1. Au2PdSr3 [Cmmm, no. 65]: DFT-r2SCAN plasma energy ħω_p 4.74 eV, v_F,rms 6.59 ×10⁵ m/s, resistivity–mean free path product (ρλ) 15.5 ×10⁻¹⁶ Ω m², ħω_p,min 4.56 eV, largest principal plasma frequency 4.95 eV, electrical resistivity times electron mean free path (ρ·λ) for transport along the best axis 14.4 ×10⁻¹⁶ Ω m²
2. neodymium(III) carbodiimide [C2/m, no. 12]: r²SCAN shifted to the HSE06 gap (remark: 4f levels left out) direct-transition absorption onset at α = 1 × 10⁴ cm⁻¹ 3.69 eV, calculated E_onset − E_g 0.12 eV, direct-transition absorption onset at α = 10 × 10⁴ cm⁻¹ 4.60 eV, α_dir(589 nm) 0.00 per μm, ideal solar cell efficiency η (thickness L = 0.5 μm, direct absorption) 0.6 %
3. AgBaBiS3 [P21/m, no. 11]: r²SCAN+rVV10 valence-band separation E_v1 − E_v2 0.19 eV
4. Br3FHg2 [C2/m, no. 12]: r²SCAN+rVV10 shear modulus of elasticity 5.1 GPa, Young's modulus (Y) 13.1 GPa, Poisson's ratio σ 0.29, density ρ 6.18 g/cm3, bulk modulus 7.9 GPa, A_U 2.2
5. C9H14ClNO6 [C2/c, no. 15]: r²SCAN with spin–orbit coupling spin splitting of the valence band 0.00 meV, α (VB spin splitting) 0.00 eV Å, spin splitting of the conduction band 0.00 meV, SOC-induced spin-splitting parameter α (conduction band) 0.00 eV Å
6. Br6CaErTl [P-31c, no. 163]: r²SCAN+rVV10 (remark: 4f levels left out) distance to the convex hull 19 meV atom⁻¹, density ρ 4.66 g/cm3, formation energy with SOC -1.897 eV per atom
7. CaO8P2SnSr [P21/m, no. 11]: r²SCAN shifted to the HSE06 gap refractive index in the long-wavelength limit 1.74, high-frequency dielectric constant 3.02, optical constant n at 589 nm 1.76, double refraction at long wavelengths 0.015, birefringence at 589 nm 0.018, Abbe number (ν_d) 40
8. Bi2Ge3Te6 [R-3m, no. 166]: r²SCAN+rVV10 Bader partial charge averaged over Bi sites 0.74 e, Bader partial charge averaged over Ge sites 0.45 e, Bader partial charge averaged over Te sites -0.47 e